formula & symmetry & case & experimental value & method & remark & result \\
\hline
tetragonal CdSiP2 & I-42d & Al_Si defect & - & r2SCAN with HSE06 band edges & further charges may be stable & E(+/−) - E_VBM 0.09 eV; E_CBM - E(+/−) 1.92 eV \\
tetragonal Y4ScRh5 & P4/mmm & (100) slab, outermost layer Rh (out of 5 Rh), subsurface Y4Sc and, on the other side, outermost layer 4 Rh (out of 5 Rh), subsurface Y4Sc & - & r2SCAN meta-GGA & - & average surface energy 1.87 J/m²; mean tensile surface stress τ (in-plane average) -0.8 N/m \\
filled skutterudite PrFe4Sb12 & - & (110) slab, outermost layer a half layer of Sb, subsurface Sb & - & r2SCAN meta-GGA & - & vacuum work function 4.69 eV \\
fluorite-type NiSi2 & - & (111) slab, outermost layer Si, subsurface Ni & NiSi2 (Fm-3m): work function = 5.03 eV & r2SCAN meta-GGA & - & vacuum work function 4.66 eV \\